DFT results

According to transition-state theory on r²SCAN+rVV10, PH3 adsorbed on amorphous SiO2 with a methylated surface, used as a model of SiOCH, having 2.8 Si-CH3 and 1.4 OH per square nanometer (simulation cell cross-section 1.45 nm²) (remark: not checked against measurements; one patch of a glass that a learned potential made; the slab may have a lower form) has a Arrhenius activation energy of molecular desorption (250 °C) of 0.29 eV, a log10 of the prefactor of molecular desorption in s⁻¹ (250 °C) of 14.4, a log10 of the rate constant of molecular desorption in s⁻¹ (150 °C) of 10.9, a log10 of the rate constant of molecular desorption in s⁻¹ (250 °C) of 11.6, a log10 of the rate constant of molecular desorption in s⁻¹ (350 °C) of 12.0 and a log10 of the rate constant of molecular desorption in s⁻¹ (450 °C) of 12.3.
According to transition-state theory on ωB97M-V//r²SCAN+rVV10, Mo(CO)6 adsorbed on a full inhibitor layer of acetic acid (bound by AcOH + NH2* → C2H3O2* + NH3; 4.3 per nm²), less one molecule per cell, on amorphous Si3N4 film surface with NH2 and NH site densities of 4.3 and 4.3 nm⁻², respectively (simulation cell cross-section 1.16 nm²) (remark: not checked against measurements; one patch of a glass that a learned potential made; the slab has a lower form; with estimated vibrations) has a Arrhenius activation energy of molecular desorption (250 °C) of 0.56 eV, a log10 of the rate constant of molecular desorption in s⁻¹ (150 °C) of 9.7, a log10 of the rate constant of molecular desorption in s⁻¹ (250 °C) of 11.0 and a log10 of the rate constant of molecular desorption in s⁻¹ (350 °C) of 11.9.